Calculations on the reaction Y* + 3 F* + 2 Ga(NMe2)3(g) → Y vacancy + YF(NMe2)2(g) + 2 GaF(NMe2)2(g) at a top Y atom (originally bonded to 3 O and 3 F) on F-terminated bixbyite Y2O3(111) (3.1 F nm⁻²) (simulation cell with a 1.94 nm² cross-section parallel to the surface) with ωB97M-V//r2SCAN+rVV10 (remark: r2SCAN+rVV10 missed its lab check on which materials etch) yield a net reaction energy per atom removed of 10.52 eV.
With r2SCAN ΔSCF, we obtain for the (Ag_Cd + In_Cd) complex in CdTe (charge 0, atom: In with 4 Te at 2.80 to 2.84 Å, part of the defect) (remark: such values missed their lab check, which had only other elements) a ΔE_B(In 3d) relative to In_Cd (q = +1) of -0.32 eV, an initial-state In 3d binding-energy shift with respect to the In_Cd defect with charge +1 of -0.31 eV and a final-state screening term in ΔE_B(In 3d) relative to In_Cd(q = +1) of -0.01 eV.
With r2SCAN-D4/SMD//B3LYP-D4, we obtain for the aqueous reaction H2O + H16Ge10 (SMILES [GeH2]1[GeH]2[GeH2][GeH]3[GeH2][GeH]1[GeH2][GeH]([GeH2]2)[GeH2]3) → H18Ge10O (SMILES [OH][GeH]1[GeH2][GeH]2[GeH2][GeH]([GeH3])[GeH2][GeH]([GeH2]1)[GeH2]2) (undissociated molecules at 1 mol/L in pure water, no explicit solvent) (remark: checked against only a few measurements) a Gibbs free energy of reaction at 25 °C of 51.9 kJ mol⁻¹.
With r2SCAN on HSE06 geometries, we obtain for Nb on Hf's site next to interstitial H in monoclinic HfO2 in P21/c (charge +1, spin 1/2, about C1 symmetry, nucleus: Nb with 7 O at 2.05 to 2.20 Å and 1 H at 2.33 Å, part of the defect and with the most spin) (remark: not checked against measurements) a C_Q(⁹³Nb) of -76.3 MHz.
Calculations on a surface Zr atom (bonded to 5 O, and to C of the adsorbate; 0.9 Å below the adsorbate-free surface's top heavy atom) beside the adsorbed product of the step ZnEt* → Zn* + Et* (earlier: ZnEt2 dissociates at its bond to Et) on bare, unpassivated (-111) surface of the monoclinic polymorph of ZrO2 (at a coverage of 0.75/nm²) with PBEsol ΔSCF on r2SCAN+rVV10 geometries (remark: its lab check passed, but had no case like this; its calibration, in a metal, may not carry over; the product may have lower forms; less sure for a transition metal in a compound) yield a Zr 3d5/2 core ionization energy (relative to the vacuum level of the surface with no adsorbate, calibrated using one experimental peak) of 186.35 eV.
Calculations on the point defect Ru_Al in MgAl2O4 spinel with DD-RSH-CAM (remark: less sure for a partly filled d or f shell; the host's gap may be too wide) yield a (+2/+1) CTL above the VBM of 2.31 eV, a (+2/+1) CTL below the CBM of 6.92 eV, a (+1/0) CTL above the VBM of 4.01 eV, a (+1/0) CTL below the CBM of 5.23 eV, a (0/-1) CTL above the VBM of 5.78 eV and a (0/-1) CTL below the CBM of 3.46 eV.
With r2SCAN+rVV10, we obtain for the ligand transfer F* + TiBr4 → Br* + TiFBr3, which hands Br to a top Zn atom (originally bonded to 4 F and 1 O) on fluorinated wurtzite ZnO(10-10) with 11.9 F/nm² (simulation cell with a 1.34 nm² cross-section parallel to the surface) (remark: the surface is metastable, as it has a lower form) a bromine-zinc distance in the transition-state geometry, for the bond that forms of 2.44 Å, a titanium-fluorine distance in the transition-state geometry, for the bond that forms of 1.90 Å, an interatomic Ti-Br distance in the activated complex (bond cleaved by the reaction) of 2.73 Å, an interatomic F-Zn distance in the activated complex (bond cleaved by the reaction) of 2.68 Å and a minimum possible magnitude of the TS imaginary frequency of 30 cm-1.
Calculations on the band of the antisymmetric deformation of CH3 bonded to Si (6 modes per cell) at the reacting site before the step O-SiMe3* + [AlMe2(OiPr)]2 → O-Al2Me3(OiPr)2* + SiMe4 (earlier: SiMe3(NMe2) binds at O-H and loses NMe2 as HNMe2) on α-cristobalite SiO2(101) surface with 4.9 single silanol groups per nm² (cell covering 1.6 square nanometres) with rev-vdW-DF2 (remark: such values missed their lab check in r2SCAN+rVV10) yield an intensity-weighted band center in the harmonic approximation of 1414 cm-1.